{"compound": "CsSbF6 (cesium hexafluoroantimonate)", "space_group": "No. 148", "method": "r2SCAN+rVV10", "frequency of the softest optical mode at the Brillouin-zone center [cm⁻¹]": 79, "highest Γ-point phonon frequency including LO–TO splitting [cm⁻¹]": 678}
{"compound": "CsBi2F7", "space_group": "No. 65", "method": "GGA-PBEsol", "volume [Å³ per atom]": 19.5}
{"compound": "Ca3Cu2O4Br2", "space_group": "I4/mmm", "method": "rev-vdW-DF2", "ΔEf [eV/atom]": -2.02}
{"compound": "KNH2 (potassium amide)", "space_group": "No. 11", "method": "HSE", "calculated VBM–CBM gap [eV]": 3.62}
{"compound": "ordered Ba0.5Sr0.5Si2", "space_group": "No. 119", "method": "r²SCAN", "volume [Å³ per atom]": 24.3}
{"compound": "Sr2Zn3", "space_group": "No. 63", "method": "GGA-PBEsol", "volume [Å³ per atom]": 26.6}
{"compound": "CaHI (calcium hydride iodide)", "space_group": "No. 129", "method": "optB86b-vdW", "net spin moment [μ_B/atom]": 0.00}
{"compound": "Lu3In3SiF22", "space_group": "R-3", "method": "r²SCAN", "volume [Å³ per atom]": 15.9}
{"compound": "BaAg2Te2", "space_group": "C2/m", "method": "r²SCAN", "ΔEf [eV/atom]": -0.91}
{"compound": "Sr2AgAs2H", "space_group": "No. 156", "method": "r2SCAN with independent particles and r2SCAN's gap, where absorption reaches 1 per μm", "E(α = 1 μm⁻¹) [eV]": 0.33}
{"compound": "La3In3SnTe7", "space_group": "R3", "method": "HSE", "calculated minimum direct band gap [eV]": 1.35, "calculated energy gap including spin-orbit interaction [eV]": 1.19}
{"compound": "PrLuO3", "space_group": "Pnma", "method": "HSE", "remark": "4f levels left out", "calculated minimum direct band gap [eV]": 6.17}
{"compound": "Ca3Ir4Ga4", "space_group": "No. 217", "method": "r²SCAN", "ρph(300 K) along the best-conducting direction (r2SCAN) [μΩ·cm]": 79.44}
{"compound": "Rb3(SeO4)F", "space_group": "No. 215", "method": "HSE", "calculated VBM–CBM gap [eV]": 6.02}
{"compound": "ordered PtSe0.5S0.5", "space_group": "No. 115", "method": "r²SCAN", "electronic part of the relative permittivity (εel)": 13.52, "frequency of the softest optical mode at the Brillouin-zone center [cm⁻¹]": 100, "highest Γ-point phonon frequency including LO–TO splitting [cm⁻¹]": 428}
{"compound": "Sc3AlN", "space_group": "Pm-3m", "method": "linear response in PBEsol", "λep": 0.17}
{"compound": "PaPt5", "space_group": "No. 216", "method": "r²SCAN", "ρph(300 K) along the best-conducting direction (r2SCAN) [μΩ·cm]": 35.36}
{"compound": "Li3MgPt2Ge2", "space_group": "No. 160", "method": "r2SCAN, from the optical spectrum", "Drude plasma frequency [eV]": 6.92}
{"compound": "AgBiP2S6", "space_group": "No. 4", "method": "r²SCAN", "electronic part of the relative permittivity (εel)": 7.45, "frequency of the softest optical mode at the Brillouin-zone center [cm⁻¹]": 32, "highest Γ-point phonon frequency including LO–TO splitting [cm⁻¹]": 632}
{"compound": "Na2LaI5", "space_group": "No. 12", "method": "r²SCAN", "signed distance to the hull of all other phases (positive above) [meV per atom]": 29}
{"compound": "RbTaO2Cl2", "space_group": "No. 123", "system": "gap: HSE06, wavelength: 589, thickness: 500", "method": "r2SCAN+rVV10 with independent particles and HSE06's gap, at 589 nm", "refractive index at 589 nm (for photon energies below the direct gap)": 1.96, "birefringence at 589 nm (if below the direct band gap)": 0.112}
{"compound": "Ge3TeI2Br2", "space_group": "No. 8", "method": "r2SCAN+rVV10", "volume [Å³ per atom]": 31.4}
{"compound": "Hg2SO4 (mercurous sulfate)", "space_group": "No. 13", "method": "HSE", "calculated minimum direct band gap [eV]": 4.07}
{"compound": "ZnNH (zinc imide)", "space_group": "No. 198", "method": "r2SCAN+D4", "net spin moment [μ_B/atom]": 0.00}
{"compound": "NaPtB", "space_group": "No. 64", "method": "r²SCAN", "a* − b*": -15}
{"compound": "MgIr2", "space_group": "No. 194", "method": "anisotropic Eliashberg theory in PBEsol", "Tc (aniso. Eliashberg) [K]": 1.9}
{"compound": "Ba2ZnUO6", "space_group": "No. 225", "method": "HSE", "calculated minimum direct band gap [eV]": 3.62, "calculated energy gap including spin-orbit interaction [eV]": 3.27}
{"compound": "HgI2", "space_group": "Pna21", "method": "r2SCAN+D4", "net spin moment [μ_B/atom]": 0.00}
{"compound": "CaAuSb", "space_group": "P63/mmc", "method": "r2SCAN+rVV10", "ΔEf [eV/atom]": -0.90}
{"compound": "Si2AsPCl2", "space_group": "No. 6", "method": "r2SCAN+D4", "ρ [g/cc]": 2.72, "signed distance to the hull of all other phases (positive above) [meV per atom]": 35}
{"compound": "Th2MgTe", "space_group": "No. 225", "method": "GGA-PBEsol", "ρ [g/cc]": 9.19, "DOS(EF) [per eV per atom]": 0.90}
{"compound": "Mg5ScAl7Si5N18", "space_group": "P1", "method": "HSE", "calculated VBM–CBM gap [eV]": 5.01}